Simulation summary

InP (indium phosphide) (#216) (shear plane (110), shear direction [1-10], remaining stresses zero) was studied in r²SCAN, where its true shear stress (at 42% shear strain) equals 5.84 GPa, its true shear stress (at 45.5% shear strain) equals 5.98 GPa, its true shear stress (at 49% shear strain) equals 6.03 GPa, its true shear stress (at 52.5% shear strain) equals 5.96 GPa and its true shear stress (at 56% shear strain) equals 5.47 GPa.

dissociative electron ionisation of isolated Ir(OAc)<sub>3</sub> (products: Ir(OAc)<sub>2</sub>, rearranged OAc⁺, 2 e⁻) was studied in B2GP-PLYP-D3(BJ)//ωB97X-D3(BJ) (remark: not checked against measurements), where its thermochemical threshold energy at 0 K equals 10.98 eV.

Within r²SCAN, Cr on Ti's site next to a vacancy of Ti in C54 TiSi2 (Fddd) (in the lowest form on its migration path) (remark: a rival form or path lies close; not checked against measurements) is found to have a lowest principal value of the elastic dipole (positive if it expands the crystal) of -13.6 eV, a middle principal value of the elastic dipole (positive if it expands the crystal) of -10.9 eV and a highest principal value of the elastic dipole (positive if it expands the crystal) of -7.3 eV.

Within GGA-PBEsol, a (111)-oriented SrTiO<sub>3</sub>/CaTiO<sub>3</sub> perovskite superlattice (1 and 3 cation planes in turn, stress-free, space group P21, pseudocubic axes a ≤ b ≤ c, single domain at 0 K and fixed strain) (remark: the same calculation in r2SCAN+rVV10 missed its lab check; functionals disagree on how polar it is; the cell is polar, so this may be a frozen ferroelectric's response; omits the quantum motion that keeps real SrTiO3 non-polar) is found to have a mean static permittivity of 405, a static permittivity normal to the layers of 457, a static permittivity along a of 660, a static permittivity along b of 277 and a static permittivity along c of 277.